First-principles data

## Mo2InAgO8 (C2)
r2SCAN meta-GGA results
4d-projected electron count per Mo site in the occupied bands: 3.4
centroid of the occupied Mo 4d PDOS (E_F = 0): -6.12 eV
2p-projected electron count per O site in the occupied bands: 4.8
centroid of the occupied O 2p PDOS (E_F = 0): -4.56 eV

## LaPdCuAl2 (P4/nmm)
r2SCAN meta-GGA results
3d-projected electron count per Cu site in the occupied bands: 9.7
centroid of the occupied Cu 3d PDOS (E_F = 0): -3.41 eV
3p-projected electron count per Al site in the occupied bands: 2.3
centroid of the occupied Al 3p PDOS (E_F = 0): -2.58 eV

## Cs2ThB2O6 (R-3m)
r2SCAN meta-GGA results
5p-projected electron count per Cs site in the occupied bands: 5.9
cesium 5p band centre (filled states only, valence band top at zero): -7.04 eV
6d-projected electron count per Th site in the occupied bands: 1.5
thorium 6d band centre (filled states only, valence band top at zero): -3.46 eV
5f-projected electron count per Th site in the occupied bands: 0.6
thorium 5f band centre (filled states only, valence band top at zero): -2.22 eV

## RaCsPSe4 (P2_1/m)
r2SCAN+rVV10 results
5p-projected electron count per Cs site in the occupied bands: 6.0
cesium 5p band centre (filled states only, valence band top at zero): -7.86 eV
3p-projected electron count per P site in the occupied bands: 3.0
4p-projected electron count per Se site in the occupied bands: 4.8
selenium 4p band centre (filled states only, valence band top at zero): -1.75 eV